amorphous InGaZnO4 of low density (4.75 g/cm³), In atom (neighbours O at 2.07, 2.11, 2.11, 2.18 and 2.27 Å; nearest metal Zn at 3.28 Å; 3.51 Å from the defect) at an O vacancy holding one H (charge 0; as H on metal; the missing O was bonded to 1 In and 3 Zn; nearest metals Zn at 1.8 Å, Zn at 1.9 Å, In at 2.1 Å, Zn at 2.3 Å and Zn at 3.4 Å) / r2SCAN (remark: not checked against measurements; a learned potential made the glass; this method's Ga and In couplings were 30 to 70% too small in two measured radicals; the isotropic part lacks core polarization; this form is never the stable one in HSE06) / a_iso(¹¹⁵In) 48.8 MHz / ¹¹⁵In HFCC (smallest-magnitude principal component) 48.4 MHz / ¹¹⁵In hyperfine coupling tensor principal component (intermediate in magnitude) 48.5 MHz / largest-magnitude eigenvalue of the In-115 hyperfine matrix 49.6 MHz